CN₂Zn [R3̄m]; r2SCAN+rVV10; mass density 4.18 g/cm3; energy relative to competing phases 29 meV per atom; cohesive energy Ec 4.88 eV atom⁻¹
Th2SI2 [R-3m]; rev-vdW-DF2; mass density 7.87 g/cm3; energy relative to competing phases -6 meV per atom; Fermi-level density of states 0.52 per eV per atom
BGa₃N₄ [P1], spin-unpolarized; DFT (r2SCAN); mass density 5.50 g/cm3; cohesive energy Ec 4.86 eV atom⁻¹
Be₂MgSe₃ [Cc]; DFT (r2SCAN); mass density 3.88 g/cm3; energy relative to competing phases 49 meV per atom; cohesive energy Ec 3.89 eV atom⁻¹
RbNiAsO4 [R-3]; r2SCAN+U; mass density 4.35 g/cm3; energy relative to competing phases -41 meV per atom
Ca2AuIn [P4/mmm]; DFT (r2SCAN); mass density 6.29 g/cm3; energy relative to competing phases 30 meV per atom; cohesive energy Ec 3.19 eV atom⁻¹; Fermi-level density of states 0.57 per eV per atom
α-O₅V₂; DFT (r2SCAN); mass density 3.39 g/cm3; energy relative to competing phases 12 meV per atom; cohesive energy Ec 5.83 eV atom⁻¹; vs measured: density 3370 kg/m³ (298 K), cohesive energy 5.68 eV per atom (atomization enthalpy at 298 K, from measured heats, thermochemical cycle)
half-Heusler HfPtSn; r2SCAN+rVV10; mass density 12.93 g/cm3; energy relative to competing phases -221 meV per atom; cohesive energy Ec 6.51 eV atom⁻¹
OSb₂Se₂ [P4/nmm]; rev-vdW-DF2; mass density 6.17 g/cm3; energy relative to competing phases 65 meV per atom; Fermi-level density of states 0.01 per eV per atom
HfLaPd₆ [Fm3̄m]; DFT (r2SCAN); mass density 11.66 g/cm3; energy relative to competing phases 22 meV per atom; cohesive energy Ec 5.19 eV atom⁻¹; Fermi-level density of states 0.12 per eV per atom
Pd3Sn4 [C2/m]; DFT (r2SCAN); mass density 9.15 g/cm3; energy relative to competing phases 8 meV per atom; cohesive energy Ec 4.04 eV atom⁻¹; Fermi-level density of states 0.32 per eV per atom
Ca2TeSe [R3m]; r2SCAN+rVV10; mass density 3.05 g/cm3; energy relative to competing phases 355 meV per atom; cohesive energy Ec 4.19 eV atom⁻¹
AlZn₂Zr₂ [Cmmm]; DFT (r2SCAN); mass density 6.34 g/cm3; energy relative to competing phases 20 meV per atom; cohesive energy Ec 4.00 eV atom⁻¹; Fermi-level density of states 0.43 per eV per atom
BaGa₃LaO₇ [Cmm2]; DFT (r2SCAN); mass density 5.49 g/cm3; energy relative to competing phases -7 meV per atom; cohesive energy Ec 5.54 eV atom⁻¹
O₁₅Sr₃Ta₄Ti [Pc]; DFT (r2SCAN); mass density 6.92 g/cm3; energy relative to competing phases 34 meV per atom; cohesive energy Ec 6.97 eV atom⁻¹
ordered CdTe₀.₂₅Se₀.₇₅ [Pmm2]; r2SCAN+rVV10; mass density 5.66 g/cm3; energy relative to competing phases 8 meV per atom; cohesive energy Ec 2.66 eV atom⁻¹